amorphous Al2O3 with a surface fluorine density of 7.2 nm⁻², surface F atom (bonded to Al, and to Mg of the adsorbate; 0.2 Å above the adsorbate-free surface's top heavy atom; one of 2 alike) beside intact adsorbed MgCp2, coverage 0.90 per nm² / r2SCAN ΔSCF on r2SCAN+rVV10 geometries (remark: its lab check passed, but had no case like this; one small patch, and a learned potential made the glass; the surface is metastable, as it has a lower form; partly dissociated, with a bond stretched by over 18%; a bond of the surface opens) / EB(F 1s) (adsorbate-free surface E_vac = 0, calibrated to one experimental line): 693.01 eV